Calculations on the reaction [C2H3O2]* + Ru(EtCp)(dmpd) → dmpd* + [C2H3O2]Ru(EtCp) (Ru(EtCp)(dmpd) = (2,4-dimethylpentadienyl)(ethylcyclopentadienyl)ruthenium) at a full inhibitor layer of acetic acid (bound by AcOH + OH* → C2H3O2* + H2O; 3.4 per nm²), less one molecule per cell, on amorphous SiO2 with 4.1 OH per 100 Å² of surface (lateral cell area 1.45 nm², under 10 Pa of gas) with transition-state theory on rev-vdW-DF2//r²SCAN+rVV10 (remark: not checked against measurements; a higher saddle may lie on the way; from a constrained structure, not a true saddle; one patch of a glass that a learned potential made; the slab has a lower form; with estimated vibrations) yield a log10 of the site-normalized net reaction rate in s⁻¹ at 150 °C, with competing channels neglected of -44.8, a log10 of the site-normalized net reaction rate in s⁻¹ at 250 °C, with competing channels neglected of -36.5 and a log10 of the site-normalized net reaction rate in s⁻¹ at 350 °C, with competing channels neglected of -30.9. Calculations on the reaction O-H* + MoCl5 → O-MoCl4* + HCl at a full inhibitor layer of ethanol (bound by EtOH + OH* → C2H5O* + H2O; 5.4 per nm²) on amorphous Al2O3 with 7.2 OH per 100 Å² of surface (lateral cell area 1.11 nm², under 10 Pa of gas) with transition-state theory on r²SCAN+rVV10 (remark: not checked against measurements; from a constrained structure, not a true saddle; one patch of a glass that a learned potential made; the slab has a lower form; with estimated vibrations) yield a log10 of the site-normalized net reaction rate in s⁻¹ at 250 °C, with competing channels neglected of -12.2, a log10 of the site-normalized net reaction rate in s⁻¹ at 400 °C, with competing channels neglected of -10.0 and a log10 of the site-normalized net reaction rate in s⁻¹ at 550 °C, with competing channels neglected of -8.6. Calculations on the reaction BuCCH → C6H9* + H* (by C-H scission; BuCCH = 1-hexyne) on amorphous HfO2 with 6.7 OH per nm² (1.19 nm² cell, gas at 10 Pa) with transition-state theory on optB88-vdW//r²SCAN+rVV10 (remark: r2SCAN+rVV10 missed its lab check on sticking probabilities; one patch of a glass that a learned potential made; the product can fall back, so it assumes a further step that takes 1 s; with estimated vibrations) yield a log10 of the site-normalized net reaction rate in s⁻¹ at 150 °C, with competing channels neglected of -12.3, a log10 of the site-normalized net reaction rate in s⁻¹ at 250 °C, with competing channels neglected of -12.7, a log10 of the site-normalized net reaction rate in s⁻¹ at 350 °C, with competing channels neglected of -13.1 and a log10 of the site-normalized net reaction rate in s⁻¹ at 450 °C, with competing channels neglected of -13.3. Calculations on the reaction [C2H3O2]* + MoCl5 → Cl* + [C2H3O2]MoCl4* at a full inhibitor layer of acetic acid (bound by AcOH + OH* → C2H3O2* + H2O; 5.6 per nm²), less one molecule per cell, on model native oxide of Cu: Cu2O(100), bridging OH coverage 5.6 per nm² (lateral cell area 1.43 nm², under 10 Pa of gas) with transition-state theory on HSE06-D3(BJ)//r²SCAN+rVV10 (remark: not checked against measurements; from a constrained structure, not a true saddle; in the adsorbed product the ligand only bridges to the surface; the constraint may raise the top; the product can fall back, so it assumes a further step that takes 1 s; with estimated vibrations) yield a log10 of the site-normalized net reaction rate in s⁻¹ at 250 °C, with competing channels neglected of 2.9, a log10 of the site-normalized net reaction rate in s⁻¹ at 400 °C, with competing channels neglected of 0.0 and a log10 of the site-normalized net reaction rate in s⁻¹ at 550 °C, with competing channels neglected of -2.5. With transition-state theory on ωB97M-V//r²SCAN+rVV10, we obtain for the reaction Mo(CO)6 → Mo(CO)5* + CO at a full inhibitor layer of HCOOH (bound by HCOOH + NH2* → CHO2* + NH3; 4.3 per nm²), less one molecule per cell, on a-Si3N4 with 4.3 NH2/nm² and 4.3 NH/nm² (lateral cell area 1.16 nm², under 10 Pa of gas) (remark: not checked against measurements; its edge-sharing tetrahedra may be unusually reactive; one patch of a glass that a learned potential made; the slab has a lower form; with estimated vibrations) a log10 of the site-normalized net reaction rate in s⁻¹ at 150 °C, with competing channels neglected of -8.4, a log10 of the site-normalized net reaction rate in s⁻¹ at 250 °C, with competing channels neglected of -6.7 and a log10 of the site-normalized net reaction rate in s⁻¹ at 350 °C, with competing channels neglected of -5.6. With transition-state theory on r²SCAN+rVV10, we obtain for the reaction SnCl4 → SnCl3* + Cl* on H-capped germanium (100)-(2×1) surface, one H on each atom of the dimers (lateral cell area 1.28 nm², under 10 Pa of gas) (remark: this method missed its lab check on sticking probabilities; a lower path may exist; with estimated vibrations) a log10 of the site-normalized net reaction rate in s⁻¹ at 150 °C, with competing channels neglected of -13.2, a log10 of the site-normalized net reaction rate in s⁻¹ at 250 °C, with competing channels neglected of -10.6, a log10 of the site-normalized net reaction rate in s⁻¹ at 350 °C, with competing channels neglected of -8.9 and a log10 of the site-normalized net reaction rate in s⁻¹ at 450 °C, with competing channels neglected of -8.0. With transition-state theory on optB88-vdW//r²SCAN+rVV10, we obtain for the reaction SiH3(NiPr2) → C6H16NSi* + H* (by C-H scission; SiH3(NiPr2) = (diisopropylamino)silane) at a full inhibitor layer of aniline (bound by aniline → C6H6N* + ½ H2; 5.4 per nm²), less one molecule per cell, on clean copper (111) surface (lateral cell area 1.48 nm², under 10 Pa of gas) (remark: not checked against measurements; assumes that the H is carried off; with estimated vibrations) a log10 of the site-normalized net reaction rate in s⁻¹ at 150 °C, with competing channels neglected of -27.5, a log10 of the site-normalized net reaction rate in s⁻¹ at 250 °C, with competing channels neglected of -22.5 and a log10 of the site-normalized net reaction rate in s⁻¹ at 350 °C, with competing channels neglected of -19.0. With transition-state theory on r²SCAN+rVV10, we obtain for the reaction MoO2Cl2 → MoO2Cl* + Cl* at a full inhibitor layer of butylphosphonic acid (bound by BuPO3H2 → PC4H10O3* + ½ H2; 5.7 per nm²) on clean ruthenium (0001) surface (lateral cell area 1.57 nm², under 10 Pa of gas) (remark: not checked against measurements; an inhibitor lifts off the surface, over an unknown barrier; includes a rearrangement of the surface; the adsorbed precursor is ionized, so this holds only at about one per cell; the inhibitors move aside, over an unknown barrier; the product can fall back, so it assumes a further step that takes 1 s; the reference layer relaxed to a lower form; the top may be a constrained point on the way into the layer; with estimated vibrations) a log10 of the site-normalized net reaction rate in s⁻¹ at 250 °C, with competing channels neglected of -9.4, a log10 of the site-normalized net reaction rate in s⁻¹ at 400 °C, with competing channels neglected of -10.3 and a log10 of the site-normalized net reaction rate in s⁻¹ at 550 °C, with competing channels neglected of -10.9.